CsK4GaO4 (space group Pbca) was studied in r2SCAN, where its hole mass (along b) equals 8.4 m_e.
MnSr₂As₂ (space group Cmc2₁, no. 36) was studied in r2SCAN+rVV10, where its hole mass (along b) equals 1.5 m_e, its hole mass (along c) equals 1.8 m_e and its hole mass (along a) equals 2.6 m_e.
Tl₂GeAs₂S₆ (space group P3̄, no. 147) was studied in r2SCAN+rVV10, where its hole mass (in the ab plane) equals 0.91 m_e and its hole mass (along c) equals 2.1 m_e.
CdAg₂SBr₂ (space group Cmc2₁, no. 36) was studied in r2SCAN+rVV10, where its hole mass (along a) equals 0.64 m_e, its hole mass (along b) equals 3.1 m_e and its hole mass (along c) equals 4.0 m_e.
Within r2SCAN+rVV10, C₂H₆N₄O (space group P2₁/c, no. 14) is found to have a hole mass (at 5° from c) of 2.0 m_e, a hole mass (along b) of 6.1 m_e and a hole mass (at 5° from the normal to the bc plane) of 13 m_e.
Within r2SCAN, Pr₄B₄O₁₁F₂ (space group C2/c, no. 15) is found to have a hole mass (at 3° from the normal to the bc plane) of 2.9 m_e, a hole mass (along b) of 6.2 m_e and a hole mass (at 3° from c) of 17 m_e.
Within r2SCAN, Sr2ZnMoN4 (space group Pmmn) is found to have a hole mass (along a) of 1.2 m_e, a hole mass (along c) of 2.7 m_e and a hole mass (along b) of 5.1 m_e.
SrPdP₂O₈ (space group C2/c, no. 15) was studied in r2SCAN, where its hole mass (along b) equals 2.1 m_e and its hole mass (along c) equals 4.2 m_e.
Within r2SCAN, Zn₂CaNa₂S₄ (space group C2/m, no. 12) is found to have a hole mass (along b) of 0.36 m_e, a hole mass (at 3° from c) of 3.1 m_e and a hole mass (at 3° from the normal to the bc plane) of 44 m_e.
Within r2SCAN, scheelite-type VScO₄ is found to have a hole mass (in the ab plane) of 1.9 m_e and a hole mass (along c) of 41 m_e.
Within r2SCAN, NbEuNaKO₅ (space group P4/nmm, no. 129) is found to have a hole mass (in the ab plane) of 3.9 m_e.
NaTl2HoI6 (space group R3) was studied in r2SCAN+rVV10, where its hole mass (in the ab plane) equals 1.5 m_e and its hole mass (along c) equals 2.6 m_e.
Within r2SCAN+rVV10, Sr8P5F (space group I-4) is found to have a hole mass (in the ab plane) of 0.78 m_e and a hole mass (along c) of 1.3 m_e.
Sr₂GeSe₄ (space group P2₁, no. 4) was studied in r2SCAN+rVV10, where its hole mass (along b) equals 0.34 m_e, its hole mass (at 3° from the normal to the bc plane) equals 2.8 m_e and its hole mass (at 3° from c) equals 5.2 m_e.
Within r2SCAN, ordered Hf₀.₅Ti₀.₅O₂ (space group P2₁2₁2, no. 18) is found to have a hole mass (along a) of 2.0 m_e, a hole mass (along b) of 3.7 m_e and a hole mass (along c) of 4.0 m_e.
MnCa₃Cl₈ (space group R3̄m, no. 166) was studied in r2SCAN+U+rVV10, where its hole mass (in the ab plane) equals 3.0 m_e and its hole mass (along c) equals 2.2 m_e.
Cr₂MnZnF₈ (space group C2/m, no. 12) was studied in r2SCAN+U, where its hole mass (along b) equals 28 m_e and its hole mass (at 20° from [10−1]) equals 42 m_e.
Within r2SCAN+U, Na₂NiSe₂O₆ (space group P3̄, no. 147) is found to have a hole mass (in the ab plane) of 6.4 m_e and a hole mass (along c) of 2.4 m_e.
Within r2SCAN+rVV10, TaOAt₂ (space group C2/m, no. 12) is found to have a hole mass (along b) of 0.25 m_e, a hole mass (at 7° from the normal to the ab plane) of 0.55 m_e and a hole mass (at 7° from a) of 5.5 m_e.
Rb2CrPu3O12 (space group C2/m) was studied in r2SCAN, where its hole mass (at 14° from c) equals 2.0 m_e, its hole mass (at 14° from the normal to the bc plane) equals 7.5 m_e and its hole mass (along b) equals 8.7 m_e.
Within r2SCAN+rVV10, C₅HN₇ (space group P2₁/c, no. 14) is found to have a hole mass (at 11° from [101]) of 7.0 m_e, a hole mass (along b) of 7.3 m_e and a hole mass (at 7° from [10−1]) of 11 m_e.
PtBi₂CaO₆ (space group R3, no. 146) was studied in r2SCAN, where its hole mass (in the ab plane) equals 2.8 m_e and its hole mass (along c) equals 1.9 m_e.
C₁₈H₃₈FeN₁₄Ni (space group P1̄, no. 2) was studied in r2SCAN+rVV10, where its hole mass (at 20° from b) equals 6.2 m_e and its hole mass (at 11° from [110]) equals 21 m_e.
Within r2SCAN+rVV10, DyNd₂Tl₃S₆ (space group C2/m, no. 12) is found to have a hole mass (normal to the ab plane) of 0.22 m_e, a hole mass (along a) of 0.53 m_e and a hole mass (along b) of 0.53 m_e.